Computed values

Formula, Space group, Case, Method, Remark, Result
Na3Ca2TaO6, "Fddd, #70", "N_O defect (site 1 of 2), 1 out of 12", DFT-PBEsol, -, total spin magnetic moment of the cell 1 μB; max. atomic spin moment ms 0.630 μB
TiPt, Pnma, "(001) surface, 10.9 Å film", DFT-PBEsol, -, E_surf 2.2 J m-2
HfTi2B4, Immm, -, r²SCAN+SOC, -, density of states N(E) averaged over approximately EF ± 0.4 eV 0.332 states/eV per atom
silver aluminium oxide (AgAlO2), "Pna21, #33", "(100) surface plane, 5.3-Å-thick slab", DFT-r2SCAN, -, ionisation energy 5.6 eV
Ga2AsBi(110) surface, "I-42d, #122", 14.9-Å-thick slab, DFT-HSE06, -, computed lowest direct band-gap energy E_dir 0.788 eV
RhPtPd2Ga2(110) surface, "Pmc21, #26", 10.8-Å-thick slab, DFT-PBEsol, -, density of states N(E) averaged over approximately EF ± 0.2 eV 0.560 states/eV per atom
Zr2TiC2, C2/m, -, HSE12s, -, computed Eg 0.0 eV
NpPd2Si2(100) surface, "I4/mmm, #139", 6.0-Å-thick slab, DFT-PBEsol, not the ground state, density of states N(E) averaged over approximately EF ± 0.2 eV 1.808 states/eV per atom; near-EF spin polarization 63.73 %; max. atomic spin moment ms 3.780 μB